r2SCAN meta-GGA gives the Cs_Fr defect in Fr1 Te2 V1 (C2/c) (dopant: Cs, 25%) a total magnetization of the cell of 8 Bohr magnetons and a largest atomic spin magnetic moment of 2.103 Bohr magnetons.
DFT-LDA gives Ca1 H4 Pt1(100) surface (Immm) (d_slab = 7.7 Å) (remark: doubtful: it includes the strain energy of another functional's geometry) a surface energy of 0.7 J/m^2.
r2SCAN+rVV10 gives the Ga_Mo defect in scheelite-type calcium molybdate (sublattice concentration 1/4) (remark: doubtful: it includes the strain energy of another functional's geometry) a substitution energy of 8.1 eV.
DFT (PBEsol) gives Ce1 Co2 Ge2(100) surface (I4/mmm) (d_slab = 4.0 Å) a surface energy of 1.4 J/m^2.
r2SCAN meta-GGA predicts that the Ni_Cu defect in Cu1 Nb1 Rh2 (P4/mmm) (sublattice concentration 1/8) has a density of states within about 0.4 eV of the Fermi energy of 0.297 states/eV per atom.
r2SCAN meta-GGA predicts that the V_Na[0] defect (site 1 of 2) in I6 K1 Na2 Sc1 (R3) (30-atom supercell) has a total magnetization of the cell of 1 Bohr magnetons and a largest atomic spin magnetic moment of 0.170 Bohr magnetons.
HSE06 hybrid DFT gives Ba1 O8 S2 Zn1 (P-3) a computed widest DOS gap near the Fermi level EF of 7.258 eV and a computed energy of the lowest unoccupied state relative to the highest occupied state of 7.258 eV.
r2SCAN+D3(BJ) predicts that Hf2 Se10 Ti1 Zr2 (Cm) has a cell volume per atom of 25 Å³/atom.
DFT (PBEsol) gives Co1 Rh1 Ti1 Zn1(110) surface (F-43m) (d_slab = 8.3 Å) a surface energy of 2.3 J/m^2.
DFT (PBEsol) gives the Cl_Te defect (site 3 of 6) in a sheet of Sb3 Sn1 Te6 (sublattice concentration 1/12) (remark: doubtful) a work function Φ of 4.8 eV.
HSE06 hybrid DFT predicts that Al1 Ca1 Mg1 Pt2(100) surface (I-4m2) (d_slab = 10.2 Å) (remark: doubtful: it includes the strain energy of another functional's geometry) has a surface energy of 1.1 J/m^2.
WC gives ordered Ga2Se1.5Te1.5(010) surface (Cm) (d_slab = 6.1 Å) an E_vac − E_VBM of 5.3 eV.
WC gives Ga2 Pd2 Sc1 Y1 (P-3m1) (remark: doubtful: it includes the strain energy of another functional's geometry) a formation energy from the elements of -0.9 eV per atom.
PBEsol+DMFT predicts that Ni2 Se3(10-11) surface (R-3c) (d_slab = 7.5 Å) has a largest screened d-shell local moment in the paramagnetic phase of 0.225 Bohr magnetons, a maximum short-time (τ = 0) d-shell moment of 1.098 Bohr magnetons and a m*/m_band of 1.290.
r2SCAN meta-GGA predicts that the (10-10) surface of AuAg5 (P-62m) (17.1 Å film) has a surface energy of 1.0 J/m^2.
HSE06 hybrid DFT gives the Ga_Pt defect (site 2 of 2) in Ni5 Pt3 (C2/m) (sublattice concentration 1/9) (remark: doubtful: the cells may be in different spin or electronic states, so their differences needn't come from the stated change) a density of states within about 0.4 eV of the Fermi energy of 0.297 states/eV per atom, a spin polarisation of the electronic states near the Fermi level of -16.17 %, a total magnetization of the cell of 15.47 Bohr magnetons and a largest atomic spin magnetic moment of 1.168 Bohr magnetons.
r2SCAN+rVV10 predicts that a neutral Mg-on-Pd antisite in MgPd2Ga (P4/mmm) (32-atom cell, from the pure elements) has an E_f of 1.3 eV.
r2SCAN meta-GGA predicts that the C_i[0] defect in Sr1 Zn1 (Pnma) (32-atom supercell) has a maximum host-atom displacement Δr_max of 0.434 angstrom.
PET-OMat-S (machine-learned potential) predicts that Ca3 Cu4 Si2 (C2/m) (remark: without LO-TO splitting) has a top zone-centre optical mode of 311 cm-1.
r2SCAN meta-GGA gives the Bi_Hf defect in Ca2 Hf1 O4 (Pbam) (sublattice concentration 1/4) (remark: doubtful) a total magnetization of the cell of 0.500 Bohr magnetons and a largest atomic spin magnetic moment of 0.102 Bohr magnetons.
SevenNet-l3i5 (machine-learned potential) gives the Te_S defect (site 2 of 3) in ordered WS1.5Se0.5 (P1) (sublattice concentration 1/18) (remark: doubtful: it includes the strain energy of another functional's geometry) a substitution energy of 1.3 eV.
r2SCAN+rVV10+SOC gives ordered PbS0.5Te0.5(11-20) surface (R3m) (d_slab = 6.4 Å) (remark: doubtful: it includes the strain energy of another functional's geometry) a surface energy of 0.4 J/m^2.
SOGGA predicts that Ag2 F5 Zn1(110) surface (Cmcm) (d_slab = 8.0 Å) has a work function Φ of 6.6 eV.
HISS gives a (100) film of Sc3SiSe (about 15 Å thick (on the ordered crystal's own axes)) a computed E_gap of 0.0 eV.
HSE06 hybrid DFT gives Au1 Pd2 Pt1(11-20) surface (C2/m) (d_slab = 6.9 Å) (remark: doubtful: it includes the strain energy of another functional's geometry) a surface energy of 1.5 J/m^2.
DFT-LDA gives Al3 Ce2 Ni2 Si5 (Cm) (remark: doubtful: it includes the strain energy of another functional's geometry) an energy of mixing ΔE_mix (reference states: CeNiAl4 and CeNiSi4, both in space group Cmcm) of -41.81 meV atom⁻¹.
r2SCAN+rVV10 gives the Cd_Tl defect in I2 K1 Tl1 (R-3m) (sublattice concentration 1/7) a substitution energy of 1.5 eV.
WC+SOC gives Ag1 Cs1 P1 Rb1 (Ama2) an average electron effective mass of 0.42 m_e.
HSE06 hybrid DFT gives Cu3 Mg2 Ni1 (R-3m) a density of states within about 0.4 eV of the Fermi energy of 0.272 states/eV per atom.
DFT-LDA predicts that the (001) surface of Ti3VC3 (Cmcm) (10.8 Å film) has a work function Φ of 4.4 eV.
r2SCAN meta-GGA gives the Se_S defect (site 2 of 6) in Cd5 Pb3 S6 Te2 (Cm) (sublattice concentration 1/12) a substitution energy of 0.2 eV.
BEEF-vdW gives Ac1 As1 O1 Zn1(101) surface (P4/nmm) (d_slab = 3.8 Å) an electron affinity (EA) of 2.7 eV.